DFT results

Formula & Space group & Method & Result \\
\hline
Fr$_{3}$CoBr$_{5}$ & I4/mcm & r2SCAN+U+rVV10 & m* of holes parallel to the (001) plane 2.4 m_0; m$_{h}$* (∥ c) 17 m_0 \\
BaCdPF & P4/nmm & r2SCAN & m* of holes parallel to the (001) plane 0.42 m_0 \\
Ba$_{2}$PoI$_{2}$ & P$\bar{3}$m1 & r2SCAN+rVV10 & m* of holes parallel to the (001) plane 1.5 m_0; m$_{h}$* (∥ c) 4.7 m_0 \\
Er2UO6 & Immm & r2SCAN & a-axis hole mass m$_{h}$,a 0.99 m_0; m*$_{h}$,b 1.7 m_0; m$_{h}$* (∥ c) 2.0 m_0 \\
BaGeP$_{2}$ & C2/c & r2SCAN+rVV10 & m*$_{h}$,b 0.92 m_0; hole effective mass m$_{h}$* at 3° from the (100) normal 0.93 m_0; effective mass of holes at 3° to the c-axis 3.8 m_0 \\
ganomalite (Ca$_{5}$Pb$_{9}$MnSi$_{9}$O$_{33}$) & - & r2SCAN+U & m* of holes parallel to the (001) plane 35 m_0 \\
Rb$_{2}$GeOSe$_{2}$ & C2/m & r2SCAN+rVV10 & m*$_{h}$,b 1.4 m_0; effective mass of holes at 3° to the c-axis 3.9 m_0; hole effective mass m$_{h}$* at 3° from the (100) normal 5.5 m_0 \\
Cs2GaAlSe4 & C2 & r2SCAN+rVV10 & effective hole mass along a direction tilted 7° from the normal to the a–b plane 1.2 m_0; hole effective mass at 7° from the a axis 1.3 m_0; m*$_{h}$,b 22 m_0 \\
Ba$_{2}$PtAmO$_{6}$ & C2/m & r2SCAN & m$_{h}$* at 15° from [10$\bar{1}$] 4.7 m_0; m*$_{h}$,b 5.6 m_0; m$_{h}$* at 15° from [101] 5.9 m_0 \\
AgF$_{2}$ & Cmce & r2SCAN & m$_{h}$* (∥ c) 2.0 m_0; a-axis hole mass m$_{h}$,a 4.5 m_0; m*$_{h}$,b 6.1 m_0 \\
C$_{10}$H$_{8}$F$_{3}$NO$_{3}$S & P2$_{1}$ & r2SCAN+rVV10 & m*$_{h}$ (∥ [10$\bar{1}$]) 9.7 m_0; m*$_{h}$,b 13 m_0; m$_{h}$* at 6° from [101] 20 m_0 \\
C$_{17}$H$_{12}$Cl$_{2}$N$_{2}$O$_{2}$Pb & P$\bar{1}$ & r2SCAN+rVV10 & hole effective mass m$_{h}$* at 8° from the (100) normal 3.4 m_0; effective mass of holes at 7° to the c-axis 14 m_0; effective hole mass along a direction 6 degrees from the crystallographic b axis 30 m_0 \\
Na$_{2}$HF & R$\bar{3}$m & r2SCAN & m* of holes parallel to the (001) plane 1.3 m_0 \\
HgNpGe2O8 & C2/m & r2SCAN & m*$_{h}$,b 2.5 m_0; hole effective mass at 2° from the a axis 3.0 m_0; effective hole mass along a direction tilted 2° from the normal to the a–b plane 18 m_0 \\
C$_{22}$H$_{26}$Br$_{2}$N$_{2}$O$_{2}$ & P$\bar{1}$ & r2SCAN+rVV10 & m$_{h}$* (17° from b*) 11 m_0; effective mass of holes at 20° to the c-axis 13 m_0; hole effective mass m$_{h}$* at 19° from the (100) normal 36 m_0 \\
MgZnNiTi$_{3}$O$_{9}$ & P3 & r2SCAN+U & m* of holes parallel to the (001) plane 7.2 m_0 \\
KNaLaNbO5 & P4/nmm & r2SCAN & m* of holes parallel to the (001) plane 1.7 m_0 \\
Rb$_{2}$ZnO$_{2}$ & P2$_{1}$/c & r2SCAN & m*$_{h}$,b 12 m_0; effective mass of holes at 16° to the c-axis 16 m_0; hole effective mass m$_{h}$* at 16° from the (100) normal 41 m_0 \\
AgCoF$_{5}$ & C2/c & r2SCAN+U & effective mass of holes at 3° to the c-axis 2.0 m_0; m*$_{h}$,b 2.5 m_0; hole effective mass m$_{h}$* at 3° from the (100) normal 3.9 m_0 \\
Rb$_{2}$KTlI$_{4}$ & P2/m & r2SCAN+rVV10 & effective hole mass along a direction tilted 6° from the normal to the a–b plane 2.7 m_0; m*$_{h}$,b 3.9 m_0; hole effective mass at 6° from the a axis 6.4 m_0 \\
ordered K$_{1.5}$Na$_{0.5}$NO$_{3}$ & P$\bar{3}$m1 & r2SCAN & m* of holes parallel to the (001) plane 9.5 m_0; m$_{h}$* (∥ c) 44 m_0 \\
BaAl$_{2}$TiO$_{6}$ & C2/c & r2SCAN & m$_{h}$* at 9° from [101] 3.5 m_0; m*$_{h}$,b 17 m_0; m$_{h}$* at 11° from [10$\bar{1}$] 20 m_0 \\
Cs$_{2}$Er$_{2}$HfTe$_{6}$ & C2/m & r2SCAN+rVV10 & m*$_{h}$,b 0.31 m_0; a-axis hole mass m$_{h}$,a 0.31 m_0; out-of-plane hole effective mass (⊥ ab) 11 m_0 \\
LuBr$_{3}$ & R$\bar{3}$ & r2SCAN+rVV10 & m* of holes parallel to the (001) plane 3.5 m_0; m$_{h}$* (∥ c) 0.62 m_0 \\
CsVO$_{2}$(SO$_{4}$) & Pbcm & r2SCAN & a-axis hole mass m$_{h}$,a 5.7 m_0; m$_{h}$* (∥ c) 25 m_0; m*$_{h}$,b 30 m_0 \\
Gd$_{2}$IrO$_{6}$ & P2$_{1}$2$_{1}$2$_{1}$ & r2SCAN & m*$_{h}$,b 15 m_0; m$_{h}$* (∥ c) 23 m_0; a-axis hole mass m$_{h}$,a 25 m_0 \\
GdBiO$_{2}$I$_{2}$ & P4mm & r2SCAN+rVV10 & m* of holes parallel to the (001) plane 0.48 m_0 \\
Y3CuGeS7 & P63 & r2SCAN & m* of holes parallel to the (001) plane 0.98 m_0; m$_{h}$* (∥ c) 3.5 m_0 \\
Sr$_{2}$Fe(CN)$_{2}$ & Ibam & r2SCAN & a-axis hole mass m$_{h}$,a 0.52 m_0; m$_{h}$* (∥ c) 1.7 m_0; m*$_{h}$,b 1.8 m_0 \\
Na$_{2}$Cd$_{2}$PoO$_{6}$ & C2/m & r2SCAN & m$_{h}$* at 10° from [101] 4.4 m_0; m*$_{h}$,b 5.9 m_0; m$_{h}$* at 10° from [10$\bar{1}$] 21 m_0 \\
BaPuCl$_{6}$ & R$\bar{3}$ & r2SCAN+rVV10 & m* of holes parallel to the (001) plane 25 m_0; m$_{h}$* (∥ c) 4.8 m_0 \\
Cs$_{2}$Mn(SeO$_{4}$)$_{2}$·6H$_{2}$O Tutton's salt & - & r2SCAN+U & hole effective mass at 10° from the a axis 29 m_0 \\